Simulation summary

Mn2PtPdNi2 (P4/mmm) (at 2 GPa) was studied in MGGAC, where its net spin moment equals 1.67 μ_B/atom.

monoclinic ordered Mg$_{0.25}$Cd$_{0.75}$S$_{0.5}$Te$_{0.25}$Se$_{0.25}$ (Pm, #6) was studied in r2SCAN, where its average nearest-neighbor distance at the 4-coordinate Cd site equals 2.642 Å.